G-La2Si2O7 [P21/c, no. 14] by r2SCAN meta-GGA -> high-frequency dielectric constant ε∞ 3.22, lattice contribution to the permittivity ε_latt 10.1, refractive index 1.80, n_max − n_min 0.007, normal-incidence reflectance below the band gap 0.081, electronic polarisability 16.0 Å³ per formula unit; vs expt.: La2Si2O7 (phase not stated): refractive index = 1.762 (at 589 nm, greatest principal value)
Ca3Si8P14 [P21/c] by HSE06 hybrid DFT -> high-frequency dielectric constant ε∞ 9.17, refractive index 3.03, n_max − n_min 0.114, normal-incidence reflectance below the band gap 0.254, electronic polarisability 90.1 Å³ per formula unit
MnAl2TiO6 [R3, no. 146] by r2SCAN+U and HSE06 -> high-frequency dielectric constant ε∞ 4.20, lattice contribution to the permittivity ε_latt 11.2, refractive index 2.05, n_max − n_min 0.055, normal-incidence reflectance below the band gap 0.118, electronic polarisability 11.8 Å³ per formula unit
Y2WO6 [P212121, no. 19] by r2SCAN meta-GGA -> high-frequency dielectric constant ε∞ 4.30, lattice contribution to the permittivity ε_latt 13.8, refractive index 2.07, n_max − n_min 0.034, normal-incidence reflectance below the band gap 0.122, electronic polarisability 14.6 Å³ per formula unit